DFT results

Within DFT-r2SCAN, In₄K₄Po₃Te in Cm is found to have a mean distance from the K site to its 8 nearest neighbours of 3.685 Å.